Calculated properties

At the PBEsol+DMFT at 600 K with a fixed double counting level, MnFe2Co3 (P4/mmm) shows a magnetic-ion share of the DMFT DOS at the gap edge where that share is smaller (0 if gapless or if a wide band sets the gap) of 0.00 % and a mean persistent Mn moment (DMFT) of 3.38 Bohr magnetons.
At the PBEsol+DMFT at 600 K with a fixed double counting level, MnFe3Ga (P21/m) shows a magnetic-ion share of the DMFT DOS at the gap edge where that share is smaller (0 if gapless or if a wide band sets the gap) of 0.00 % and a mean persistent Mn moment (DMFT) of 3.04 Bohr magnetons.